Calculated properties

HfSnS4 (space group Pmc21) by r²SCAN+D3(BJ) -> ΔHf -1.18 eV/atom
ordered K0.5Na0.5CdSb (space group No. 164) by LDA (remark: doubtful: it includes the strain energy of another functional's geometry) -> ΔHf -0.33 eV/atom